formula, space group, system, functional, absorption coefficient at 589 nm [per μm], theoretical maximum solar cell efficiency for a film 500 nm thick [%], ε∞ (IPA)
Al2VO4, "I-42d, #122", "gap: HSE06, wavelength: 589, thickness: 500", r²SCAN with independent particles and HSE06's gap, 0.00, 2.7, 3.67
C42H22O2N6S8, "P-1, #2", "gap: HSE06, wavelength: 589, thickness: 500", r²SCAN with independent particles and HSE06's gap, 2.94, 15.4, 5.10